DFT results

trigonal BiRh3S6 (bismuth rhodium sulfide) (space group P-31c, trigonal) by HSE06 → calculated band gap 1.20 eV
monoclinic LiSr3Y3Sn5O18 (space group P21/m, monoclinic) by HSE06 → calculated band gap 3.99 eV